{"compound": "(La, Ta) co-doped monoclinic Hf0.5Zr0.5O2 (P21/c) with 6.25% La and 6.25% Ta on the cation sites", "system": "in-plane lattice fixed to the polar phase's (001) plane at +2% biaxial strain, most stable orientation of this phase, one Hf14Zr14La2Ta2O64 special quasirandom structure", "method": "r2SCAN", "remark": "not checked against measurements", "shortest axis of the pseudocubic unit cell [Å]": 5.177, "b_pc (a_pc ≤ b_pc ≤ c_pc) [Å]": 5.191, "longest pseudocubic lattice constant [Å]": 5.397}
{"compound": "La,Nb co-doped antipolar orthorhombic Pbca ZrO2 with 6.25% La and 6.25% Nb on the cation sites", "system": "in-plane lattice fixed to the polar phase's (001) plane at -2% biaxial strain, most stable orientation of this phase, one Zr28La2Nb2O64 special quasirandom structure", "method": "r2SCAN", "remark": "not checked against measurements", "shortest axis of the pseudocubic unit cell [Å]": 5.006, "b_pc (a_pc ≤ b_pc ≤ c_pc) [Å]": 5.206, "longest pseudocubic lattice constant [Å]": 5.292}
{"compound": "monoclinic (P21/c) HfO2 with Sc on 6.25% of the cation sites and V on 6.25% of the cation sites", "system": "stress-free, one quasi-random Hf28Sc2V2O64 cell", "method": "HSE06", "remark": "not checked against measurements", "shortest axis of the pseudocubic unit cell [Å]": 5.100, "b_pc (a_pc ≤ b_pc ≤ c_pc) [Å]": 5.139, "longest pseudocubic lattice constant [Å]": 5.325}
{"compound": "antipolar orthorhombic (Pbca) Hf0.5Zr0.5O2 with Si on 3.12% of the cation sites and Ce on 3.12% of the cation sites", "system": "stress-free, one quasi-random Hf15Zr15SiCeO64 cell", "method": "PBEsol", "remark": "not checked against measurements", "shortest axis of the pseudocubic unit cell [Å]": 5.010, "b_pc (a_pc ≤ b_pc ≤ c_pc) [Å]": 5.070, "longest pseudocubic lattice constant [Å]": 5.226}